[ωB97X-D3(BJ)] transition state of the gas-phase protolysis PtH(CH3)(cod) + H2 → PtH2(cod) + CH4, singlet path, step 1 of 2; cod: 1,5-cyclooctadiene: distance between the H and C atoms that become bonded in the reaction = 2.72 angstrom, H-C Mayer bond order (bond formed by the reaction) = 0.00
[ωB97X-D3(BJ)] saddle point for the gas-phase Ti(CH3)Cl3 + H2O2 → Ti(OOH)Cl3 + CH4 protonolysis reaction, singlet reaction channel: d(H–C) of the forming bond = 1.47 angstrom, Mayer bond order of the incipient H···C bond = 0.33
[ωB97X-D3(BJ)] transition state of the gas-phase protolysis Rh(EtCp)(chd) + HI → Rh(chd)I + EtCpH, singlet path; EtCpH: 1-ethylcyclopentadiene, chd: 1,3-cyclohexadiene: d(H–C) of the forming bond = 1.37 angstrom, Mayer bond order of the incipient H···C bond = 0.43
[ωB97X-D3(BJ)] the transition state of the gas-phase protolysis Pt(CH3)(NH2)(CO)2 + NH3 → Pt(NH2)2(CO)2 + CH4, singlet path: d(H–C) of the forming bond = 1.57 angstrom, Mayer bond order of the incipient H···C bond = 0.43